First-principles data

We ran LAK on diamond-cubic Ge (space group Fd-3m) (+1.5% biaxial strain in the (001) plane) (remark: doubtful) and found that its average DOS within approximately ±0.2 eV of the Fermi level is 0.003 states/eV per atom.